Computed values

low-density a-InGaZnO$_{4}$ model with ρ = 5.24 g·cm⁻³, O atom (neighbours Ga at 1.95 Å (which has 5 O), In at 2.17 Å (6 O), In at 2.19 Å (5 O), In at 2.20 Å (4 O); 3.11 Å from the defect) at an O vacancy holding one H (charge 0; as H on metal; the missing O was bonded to 1 In, 1 Ga and 1 Zn; nearest metals Zn at 2.1 Å, Ga at 2.2 Å, In at 2.3 Å, Zn at 2.8 Å and In at 3.0 Å) by r2SCAN (remark: not checked against measurements; a learned potential made the glass; this form is never the stable one in HSE06) → isotropic ¹⁷O hyperfine coupling -72.8 MHz, principal ¹⁷O hyperfine value (smallest in size) -62.8 MHz, principal ¹⁷O hyperfine value (middle in size) -63.2 MHz, principal ¹⁷O hyperfine value (largest in size) -92.5 MHz